{"formula": "amorphous form of InGaZnO4", "case": "Ga atom (bonded to 4 O; 2.82 Å from the defect) at an O vacancy holding one H (charge -1; as H on metal; the missing O was bonded to 1 In, 1 Ga and 2 Zn; nearest metals Ga at 1.7 Å, Zn at 2.0 Å, Zn at 2.4 Å, In at 3.1 Å and Ga at 3.2 Å)", "xc": "r2SCAN meta-GGA", "remark": "such values missed their lab check; a learned potential made the glass; it may ionize in a larger cell; metals trap two of the electrons, and in HSE06 such forms are almost never as stable as charge +1", "quadrupole coupling C_Q of ⁷¹Ga [MHz]": -16.8, "field-gradient asymmetry η": 0.56}